First-principles data

Formula	Symmetry	Method	Result	experiment
monoclinic Ni2PtFe2Mn	P2/m	AM05	net magnetic moment 1.6 μB/atom	-
CrB-type VB	Cmcm	vdW-DF3-opt2	computed band gap 0.0 eV	band gap = 0 eV (metallic, no gap)